First-principles data

PBEsol (partly with r2SCAN force constants) + T-matrix and Boltzmann transport run on BN [#216], Fe_{B} defect, charge state -2, 3 unpaired electrons, free-carrier scattering neglected, defect concentration 1 × 10²⁰ cm⁻³ (remark: the same calculation in r2SCAN missed its lab check on dopants that give free carriers; the defect's scattering is probably a little low; leaves out scattering by the defect's spin or reorientation; from a small supercell, whose images affect the defect strongly) finished: phononic thermal conductivity kph at 200 K = 523 W/m-K, phononic thermal conductivity kph at 400 K = 283 W/m-K, phononic thermal conductivity kph at 600 K = 237 W/m-K
PBEsol (partly with r2SCAN force constants) + T-matrix and Boltzmann transport run on 4H-SiC [P63mc], W on C's site, 4H polytype, hexagonal (h) C site, charge +2, W relaxed off the site, like an interstitial beside a vacancy, no free-carrier scattering, 1e20 defects/cm³, averaged over directions (remark: the same calculation in r2SCAN missed its lab check on dopants that give free carriers; the defect's scattering is probably a little low; from a small supercell, whose images affect the defect strongly) finished: phononic thermal conductivity kph at 200 K = 106 W/m-K, phononic thermal conductivity kph at 400 K = 65.4 W/m-K, phononic thermal conductivity kph at 600 K = 51.2 W/m-K
HSE06 (partly with r2SCAN force constants) + T-matrix and Boltzmann transport run on beta-Si3N4 [P63/m], As on Si's site, charge -3, As relaxed off the site, like an interstitial beside a vacancy, no free-carrier scattering, 1e20 defects/cm³, averaged over directions (remark: the same calculation in r2SCAN missed its lab check on dopants that give free carriers; the defect's scattering is probably a little low; this method makes the pure crystal's conductivity far too high) finished: phononic thermal conductivity kph at 200 K = 85.3 W/m-K, phononic thermal conductivity kph at 400 K = 49.8 W/m-K, phononic thermal conductivity kph at 600 K = 38.0 W/m-K